Bi2NiU [P4/nmm] by DFT (r2SCAN) (remark: not the ground state; doubtful) → volume per atom 24 A^3/atom
WZr4C4 [I4/m] by DFT (PBEsol) → volume per atom 13 A^3/atom
GaTiCl6 [R-3] by SevenNet-0 (machine-learned potential) → volume per atom 24 A^3/atom
In6Se3S2 [R-3m] by DFT (r2SCAN) → volume per atom 26 A^3/atom